Relaxed structures from a DFT study of Ga on As's site near the interface of pseudomorphic In0.5Ga0.5As on InP(001)

They can include metastable forms and reference structures, such as a clean host or a free molecule. Learned potentials proposed many of the starting structures, and made any amorphous part.

A periodic cell (As111Ga49In144P80, charge -2), relaxed in HSE06:
384
Lattice="11.8138 11.8138 0 -11.8138 11.8138 0 0 0 35.5036" pbc="T T T"
As 1.537 4.341 0.743
As -7.441 7.474 0.739
As -1.535 7.482 0.732
As 4.369 7.474 0.743
As -4.364 10.246 0.731
As 1.526 10.248 0.731
As -7.439 13.385 0.742
As -1.534 13.374 0.731
As 4.369 13.383 0.74
As -4.374 16.151 0.742
As 1.534 16.155 0.741
As 7.44 16.158 0.738
As 1.534 22.063 0.75
As -1.533 1.568 0.751
As 7.442 10.246 0.751
As -1.537 19.291 0.75
Ga -2.958 2.96 2.231
Ga 2.953 2.953 2.237
In -5.908 5.908 2.184
In 0 5.917 2.174
In 5.908 5.909 2.187
Ga -8.859 8.857 2.233
Ga -2.952 8.863 2.226
Ga 2.941 8.863 2.221
Ga 8.863 8.864 2.25
In -5.897 11.813 2.171
In 0 11.815 2.181
In 5.905 11.819 2.187
In 11.811 11.812 2.203
Ga -2.95 14.757 2.22
Ga 2.953 14.77 2.23
In 0.004 17.725 2.189
As -1.597 4.469 3.655
As 4.311 4.454 3.674
As -4.308 7.367 3.666
As 1.597 7.362 3.669
As -7.489 10.361 3.652
As -1.596 10.359 3.671
As 4.29 10.362 3.652
As 10.215 10.362 3.69
As -10.211 13.273 3.676
As -4.308 13.267 3.667
As 1.594 13.271 3.67
As 7.504 13.274 3.667
As -1.597 16.25 3.652
As 4.308 16.267 3.67
As -4.314 19.172 3.674
As 1.594 19.184 3.676
In -0.013 2.961 5.117
In -5.91 8.861 5.12
In 0.003 8.86 5.126
In 5.895 8.879 5.109
In -5.904 14.766 5.129
In 0.001 14.774 5.125
In 5.907 14.767 5.124
Ga -2.955 5.908 5.157
Ga 2.953 5.909 5.172
Ga -8.849 11.8 5.156
Ga -2.953 11.815 5.165
Ga 2.955 11.818 5.161
Ga 8.853 11.828 5.185
Ga -2.937 17.708 5.15
Ga 2.951 17.724 5.162
In 0.003 20.68 5.159
As -4.32 4.428 6.604
As 1.587 4.418 6.607
As -1.582 7.387 6.61
As 4.329 7.39 6.607
As -4.325 10.332 6.61
As 1.59 10.33 6.611
As 7.481 10.313 6.583
As -10.215 10.361 6.604
As -7.492 13.3 6.606
As -1.584 13.301 6.611
As 4.327 13.291 6.611
As 10.253 13.307 6.6
As -4.323 16.24 6.606
As 1.578 16.246 6.614
As -1.607 19.186 6.59
As 4.322 19.207 6.607
In 0.002 5.895 8.086
In 5.906 5.904 8.099
Ga -2.955 8.857 8.08
Ga 2.971 8.863 8.086
In -5.916 11.815 8.085
In 0.004 11.817 8.08
In 5.945 11.817 8.076
Ga 8.857 14.746 8.066
Ga -8.861 14.764 8.099
Ga -2.951 14.781 8.085
Ga 2.957 14.77 8.07
In 5.903 17.716 8.073
In 0.001 17.758 8.085
Ga -2.896 20.714 8.112
Ga 2.932 20.674 8.074
In -0.057 23.556 8.145
As -1.59 4.416 9.546
As -4.317 7.38 9.548
As 1.597 7.382 9.547
As -7.507 10.338 9.548
As -1.591 10.338 9.548
As 4.338 10.337 9.548
As -10.216 13.284 9.52
As -4.317 13.295 9.548
As 1.597 13.293 9.548
As 4.311 16.243 9.545
As -4.317 19.18 9.531
As 4.312 4.432 9.551
Ga 10.185 10.336 9.551
As 7.495 13.311 9.563
As -1.591 16.259 9.55
As 1.598 19.205 9.573
In 0.001 2.916 11.011
Ga -2.951 5.894 11.01
Ga 2.956 5.906 11.026
In -5.916 8.86 11.011
In 0.004 8.858 11.015
In 5.947 8.858 11.019
Ga -8.883 11.816 11.021
Ga -2.955 11.818 11.016
Ga 2.971 11.813 11.01
Ga 8.914 11.778 10.981
In -5.91 14.773 11.022
In 0.002 14.78 11.01
In 5.905 14.771 10.998
Ga -2.957 17.744 11.029
Ga 2.952 17.726 10.996
In -0.054 20.744 10.951
As -4.323 4.436 12.489
As 1.578 4.43 12.482
As -1.585 7.374 12.484
As 4.328 7.385 12.484
As -10.215 10.315 12.491
As -4.325 10.343 12.485
As 1.589 10.346 12.484
As 7.481 10.364 12.513
As -7.491 13.282 12.489
As -1.582 13.287 12.485
As 4.329 13.284 12.49
As 10.206 13.302 12.506
As -4.32 16.247 12.492
As 1.587 16.257 12.488
As -1.561 19.182 12.497
As 4.321 19.189 12.489
Ga -2.937 2.967 13.945
Ga 2.951 2.952 13.933
Ga -8.85 8.875 13.939
Ga -2.953 8.86 13.931
Ga 2.955 8.857 13.935
Ga -2.955 14.767 13.939
Ga 2.953 14.767 13.923
Ga -2.959 20.663 13.91
In 0.002 23.622 13.935
In -5.904 5.909 13.966
In 0.001 5.901 13.971
In 5.907 5.908 13.972
In -5.911 11.814 13.975
In 0.003 11.815 13.97
In 5.894 11.795 13.987
In -0.014 17.714 13.98
As -1.598 4.425 15.444
As 4.308 4.408 15.425
As -4.308 7.408 15.428
As 1.594 7.404 15.426
As -7.49 10.314 15.443
As -1.596 10.316 15.424
As 4.289 10.313 15.444
As 10.216 10.313 15.407
As -10.221 13.305 15.418
As -4.308 13.308 15.429
As 1.597 13.314 15.426
As 7.5 13.317 15.421
As -1.597 16.206 15.442
As 4.311 16.221 15.421
As -4.309 19.216 15.428
As 1.602 19.216 15.42
Ga 8.863 11.812 16.846
In 0.004 2.95 16.906
Ga -2.951 5.918 16.876
Ga 2.952 5.906 16.866
In -5.897 8.862 16.924
In 0 8.861 16.914
In 5.906 8.856 16.908
Ga -8.86 11.818 16.862
Ga -2.952 11.812 16.869
Ga 2.941 11.812 16.875
In -5.908 14.767 16.911
In 0 14.758 16.923
In 5.908 14.766 16.909
Ga -2.958 17.716 16.864
Ga 2.953 17.722 16.859
In -0.002 20.677 16.894
As -10.28 10.426 18.346
As 7.442 10.429 18.344
As 10.277 13.198 18.346
As -1.533 19.107 18.345
As -4.374 4.525 18.354
As 1.533 4.52 18.354
As -1.534 7.301 18.364
As 4.369 7.292 18.355
As -4.365 10.429 18.365
As 1.526 10.428 18.364
As -7.442 13.201 18.355
As -1.535 13.193 18.364
As 4.369 13.201 18.353
As -4.374 16.331 18.357
As 1.538 16.334 18.352
As 4.374 19.104 18.354
In -0.001 0 19.943
In -2.952 2.953 19.898
In 2.954 2.955 19.905
In -8.861 8.861 19.899
In -2.95 8.864 19.919
In 2.952 8.859 19.907
In 8.86 8.86 19.895
In 5.907 11.812 19.945
In -2.956 14.766 19.909
In 2.953 14.768 19.907
In -0.001 17.722 19.945
In -5.907 5.907 19.955
In 0.001 5.906 19.954
In 5.904 5.905 19.952
In -5.907 11.816 19.954
In -0.005 11.81 19.966
P 1.469 1.497 21.405
P -1.472 4.408 21.407
P -4.437 7.405 21.413
P 1.47 7.404 21.413
P 7.378 7.406 21.404
P -7.379 10.315 21.408
P -1.472 10.316 21.426
P 4.436 10.317 21.407
P -4.437 13.312 21.414
P 1.47 13.312 21.412
P 7.377 13.312 21.404
P -7.379 16.223 21.412
P -1.47 16.224 21.407
P 4.435 16.223 21.411
P 1.47 19.219 21.404
P -1.472 22.129 21.402
In 0 2.952 22.895
In -2.953 5.905 22.862
In 2.953 5.907 22.864
In -5.909 8.861 22.9
In 0.002 8.858 22.907
In 5.908 8.86 22.895
In -8.862 11.814 22.858
In -2.957 11.816 22.87
In 2.955 11.813 22.861
In 8.86 11.813 22.854
In -5.909 14.768 22.901
In -0.001 14.769 22.899
In 5.908 14.765 22.896
In -2.954 17.722 22.858
In 2.951 17.722 22.859
In -0.002 20.675 22.892
P -4.426 4.436 24.355
P 1.48 4.436 24.356
P -1.483 7.374 24.359
P 4.426 7.378 24.355
P -10.334 10.344 24.352
P -4.429 10.344 24.36
P 1.484 10.345 24.359
P 7.39 10.345 24.352
P -7.391 13.283 24.356
P -1.482 13.287 24.359
P 4.426 13.283 24.355
P 10.331 13.282 24.352
P -4.425 16.253 24.355
P 1.481 16.253 24.356
P -1.483 19.192 24.352
P 4.423 19.191 24.356
In -0.002 0 25.825
In -2.953 2.951 25.825
In 2.952 2.953 25.827
In -5.908 5.906 25.825
In 0 5.904 25.829
In 5.907 5.908 25.827
In -8.864 8.861 25.825
In -2.955 8.86 25.828
In 2.956 8.86 25.828
In 8.86 8.862 25.824
In -5.911 11.815 25.829
In 0.001 11.815 25.828
In 5.909 11.813 25.825
In -2.955 14.771 25.828
In 2.954 14.768 25.825
In -0.002 17.724 25.825
P 1.473 1.476 27.3
P -1.476 4.427 27.3
P 4.431 4.431 27.299
P -4.434 7.382 27.3
P 1.476 7.383 27.299
P 7.383 7.386 27.299
P -7.387 10.338 27.3
P -1.476 10.338 27.3
P 4.434 10.338 27.3
P 10.337 10.338 27.3
P -4.434 13.293 27.299
P 1.476 13.292 27.3
P 7.383 13.289 27.3
P -1.476 16.248 27.3
P 4.431 16.244 27.3
P 1.473 19.199 27.3
In -0.001 2.952 28.774
In -2.955 5.905 28.772
In 2.954 5.907 28.775
In -5.91 8.86 28.771
In 0.001 8.86 28.771
In 5.909 8.862 28.774
In -8.864 11.814 28.775
In -2.955 11.816 28.771
In 2.956 11.815 28.772
In 8.86 11.814 28.775
In -5.908 14.769 28.774
In 0 14.771 28.77
In 5.907 14.767 28.772
In -2.953 17.724 28.775
In 2.952 17.722 28.772
In -0.002 20.676 28.775
P -1.482 1.483 30.247
P 1.481 4.422 30.244
P -7.392 7.392 30.244
P -1.482 7.389 30.24
P 4.426 7.392 30.244
P -4.428 10.331 30.239
P 1.484 10.33 30.241
P 7.39 10.33 30.247
P -7.391 13.298 30.244
P -1.483 13.301 30.24
P 4.426 13.297 30.244
P -4.426 16.24 30.244
P 1.48 16.24 30.244
P 7.389 16.235 30.244
P -1.483 19.207 30.247
P 1.48 22.145 30.247
In -0.002 0 31.708
In -2.954 2.953 31.742
In 2.952 2.953 31.74
In -5.908 5.907 31.698
In -0.001 5.906 31.7
In 5.908 5.91 31.703
In -8.862 8.861 31.741
In -2.956 8.859 31.729
In 2.955 8.862 31.738
In 8.86 8.862 31.745
In -5.909 11.814 31.7
In 0.002 11.817 31.693
In 5.908 11.815 31.704
In -2.953 14.77 31.737
In 2.953 14.769 31.735
In 0 17.723 31.704
P -1.47 4.451 33.192
P 4.435 4.453 33.189
P -4.437 7.364 33.184
P 1.471 7.363 33.187
P -7.379 10.36 33.192
P -1.472 10.359 33.173
P 4.436 10.358 33.192
P 10.342 10.359 33.198
P -10.343 13.27 33.195
P -4.437 13.271 33.186
P 1.47 13.271 33.185
P 7.378 13.27 33.195
P -1.472 16.267 33.192
P 4.435 16.266 33.187
P -4.436 19.177 33.196
P 1.469 19.178 33.194
In -5.907 8.859 34.644
In -0.005 8.865 34.634
In -5.907 14.768 34.645
In 0.002 14.769 34.645
In 5.904 14.77 34.647
In -0.001 2.953 34.654
In -2.956 5.91 34.69
In 2.953 5.908 34.693
In 5.908 8.863 34.655
In -8.861 11.814 34.7
In -2.95 11.811 34.68
In 2.952 11.817 34.691
In 8.86 11.815 34.705
In -2.952 17.723 34.701
In 2.954 17.72 34.693
In 0 20.675 34.657
